At the r²SCAN level, intermetallic V2W [Cmme, orthorhombic] shows an average volume per atom of 14.2 A^3/atom.

According to r2SCAN+rVV10, Cs2InRhTe2Se2 [R-3m, rhombohedral] has an average volume per atom of 30.4 A^3/atom.

According to r²SCAN, Gd12Al16Si3O48 [R3, rhombohedral] has an average volume per atom of 11.2 A^3/atom.

According to optB88-vdW, LiInI3 (lithium indium iodide) [R-3, rhombohedral] has an average volume per atom of 36.6 A^3/atom.